Calculated properties

ScTi3Ru4 (space group #47) by DFT (r2SCAN) -> imaginary part of the interband dielectric function at 0.5 eV 19, imaginary part of the interband dielectric function at 0.75 eV 15, imaginary part of the interband dielectric function at 1 eV 6.3, imaginary part of the interband dielectric function at 1.25 eV 9.4, imaginary part of the interband dielectric function at 1.5 eV 21, imaginary part of the interband dielectric function at 2 eV 35
Dy2Pd2In (space group #127) by DFT (r2SCAN) -> imaginary part of the interband dielectric function at 3 eV 11, imaginary part of the interband dielectric function at 5 eV 5.7
Ca3Rh2Zn (space group #167) by DFT (r2SCAN) -> imaginary part of the interband dielectric function at 0.5 eV 18, imaginary part of the interband dielectric function at 0.75 eV 10, imaginary part of the interband dielectric function at 1 eV 13, imaginary part of the interband dielectric function at 1.25 eV 11, imaginary part of the interband dielectric function at 1.5 eV 14, imaginary part of the interband dielectric function at 2 eV 12
Sr2IrIn2 (space group #12) by DFT (r2SCAN) -> imaginary part of the interband dielectric function at 0.5 eV 56, imaginary part of the interband dielectric function at 0.75 eV 42, imaginary part of the interband dielectric function at 1 eV 27, imaginary part of the interband dielectric function at 1.25 eV 16, imaginary part of the interband dielectric function at 1.5 eV 13, imaginary part of the interband dielectric function at 2 eV 15
SrPb2PtO6 (space group #14) by DFT (r2SCAN) -> imaginary part of the interband dielectric function at 3 eV 4.2, imaginary part of the interband dielectric function at 5 eV 5.7
MoZn3 (space group #65) by DFT (r2SCAN) -> imaginary part of the interband dielectric function at 0.5 eV 54, imaginary part of the interband dielectric function at 0.75 eV 39, imaginary part of the interband dielectric function at 1 eV 32, imaginary part of the interband dielectric function at 1.25 eV 35, imaginary part of the interband dielectric function at 1.5 eV 24, imaginary part of the interband dielectric function at 2 eV 21
Y8Ge3SeS4 (space group #166) by DFT (r2SCAN) -> imaginary part of the interband dielectric function at 3 eV 7.8, imaginary part of the interband dielectric function at 5 eV 6.5
SrGe (strontium monogermanide) (space group #62) by DFT (r2SCAN) -> imaginary part of the interband dielectric function at 3 eV 12, imaginary part of the interband dielectric function at 5 eV 6.7
Ca4Pd3 (space group #12) by DFT (r2SCAN) -> imaginary part of the interband dielectric function at 3 eV 5.2, imaginary part of the interband dielectric function at 5 eV 3.8
Hf4Mn (space group #87) by DFT (r2SCAN) -> imaginary part of the interband dielectric function at 3 eV 20, imaginary part of the interband dielectric function at 5 eV 8.9
ordered PdIn0.25Al0.75 (space group #166) by DFT (r2SCAN) -> imaginary part of the interband dielectric function at 0.5 eV 19, imaginary part of the interband dielectric function at 0.75 eV 7.4, imaginary part of the interband dielectric function at 1 eV 4.9, imaginary part of the interband dielectric function at 1.25 eV 3.0, imaginary part of the interband dielectric function at 1.5 eV 1.9, imaginary part of the interband dielectric function at 2 eV 1.1
Ca5Rh12Ga7 (space group #166) by DFT (r2SCAN) -> imaginary part of the interband dielectric function at 3 eV 6.8, imaginary part of the interband dielectric function at 5 eV 5.8